With r2SCAN+U, we obtain for MnGeO4 in I4_1md, #109 a heat of formation of -1.88 eV/atom. With r2SCAN+rVV10, we obtain for Cs2NaHoCl6 in Fm-3m, #225 a heat of formation of -2.54 eV/atom. Calculations on half-Heusler YPdSb with r2SCAN+rVV10 yield a heat of formation of -1.24 eV/atom. Calculations on InCr3Tc2Se8 in R-3m, #166 with r²SCAN yield a heat of formation of -0.43 eV/atom. With r²SCAN, we obtain for Rb2Zn3O4 in C2/c, #15 a heat of formation of -1.56 eV/atom. Calculations on Fe8Ir in I4/mmm, #139 with r²SCAN yield a heat of formation of -0.08 eV/atom. Calculations on SrCaSi in Pnma with r²SCAN yield a heat of formation of -0.55 eV/atom. With r²SCAN, we obtain for Mg2Sn2AsP3 in C2, #5 a heat of formation of -0.41 eV/atom.